DFT results

| Crystal | Functional | Reacting Si-Br bond length in reactant 1 [angstrom] | MBO of the reacting Si–Br bond in reactant 1 | First reactant's Hirshfeld charge on silicon [e] | H–O bond length (reacting bond, second reactant) [angstrom] | H–O Mayer bond order in the second reactant (reacting bond) |
|---|---|---|---|---|---|---|
| gas-phase formation of SiBr(OH)3 and HBr from SiBr2(OH)2 and H2O by protonolysis | ωB97X-D3(BJ) | 2.20 | 1.17 | 0.43 | 0.96 | 1.00 |